When a PKA on the S sublattice of WS<sub>2</sub> (2H, struck atom bonded to 3 W, 168-atom supercell, T = 0 K, r2SCAN+rVV10 lattice, kick direction near 3° off [11-20], 47° from pointing at a bonded neighbour, straight-line path 0.2 Å from the S atom 3.2 Å in front) is calculated with r2SCAN molecular dynamics (remark: not checked against measurements), the threshold displacement energy for any permanent damage is 23.7 eV and the displacement threshold energy E<sub>d</sub> for creating a Frenkel pair of any atom is 23.7 eV.

When a PKA on the Sb sublattice of AlSb (space group F-43m) (PKA bonded to 4 Al, 144-atom supercell, T = 0 K, recoil about 3° off [100] and 52° from the direction to a bonded neighbor, impact parameter 2.0 Å with the Al atom 4.7 Å ahead) is calculated with r2SCAN molecular dynamics (remark: not checked against measurements), the threshold displacement energy for any permanent damage is 12.5 eV and the displacement threshold energy E<sub>d</sub> for creating a Frenkel pair of any atom is 12.5 eV.

We ran r2SCAN molecular dynamics on a PKA on the C sublattice of SiC (space group P6<sub>3</sub>mc) (4H polytype, PKA on one of the inequivalent sites, coordinated by 4 Si, 192-atom supercell at 0 K, recoil direction about 3° from [10-10] and 59° from the direction to a bonded neighbor, impact parameter 0.7 Å with the Si atom 3.5 Å ahead) (remark: not checked against measurements) and found that its threshold displacement energy for any permanent damage is 31.1 eV and its displacement threshold energy E<sub>d</sub> for creating a Frenkel pair of any atom is 31.1 eV.

We ran r2SCAN molecular dynamics on a PKA on the Si sublattice of SiO<sub>2</sub> (180-atom α-quartz supercell at 0 K, knock-on bonded to 4 O, about 3° from the reversed direction of one bond, 66° from the nearest bond, 68° from the c axis, miss distance 1.4 Å at the Si atom 4.7 Å ahead) (remark: this method missed its lab check in oxides; may depend on what counts as a vacant site; a lower window of damage may have been missed) and found that its displacement threshold energy E<sub>d</sub> for creating a Frenkel pair of any atom is 41.0 eV.

When a recoiling Mo atom in MoS2 (2H polytype, bonded to 6 S, 150-atom cell at 0 K, at r2SCAN+rVV10's lattice, kicked along [-1 0.5 0.5 0.29], 24° from pointing at a bonded neighbour, on a line that passes 1.0 Å from the S atom 2.2 Å ahead) is calculated with r2SCAN molecular dynamics (remark: not checked against measurements), the threshold displacement energy for any permanent damage is 19.7 eV and the displacement threshold energy E<sub>d</sub> for creating a Frenkel pair of any atom is 19.7 eV.